Si-terminated C49-TiSi2(021) with one Ti atom 1.0 Å below the surface replaced by Ni, axes a < c < b
functional: rev-vdW-DF2
remark: the real surface would probably be partly covered by its own adatoms
height of Ni above the clean surface's top atoms: -1.44 Å
displacement of Ni from the lattice site: 0.49 Å
distance from Ni to the nearest Si: 2.27 Å
Bader charge of Ni: -0.43 e
largest displacement of a host atom: 0.59 Å

Ni_Mo in the outermost atomic layer of Mo(111)
functional: rev-vdW-DF2
height of Ni above the clean surface's top atoms: -0.14 Å
displacement of Ni from the lattice site: 0.14 Å
distance from Ni to the nearest Mo: 2.33 Å
Bader charge of Ni: -0.45 e
largest displacement of a host atom: 0.05 Å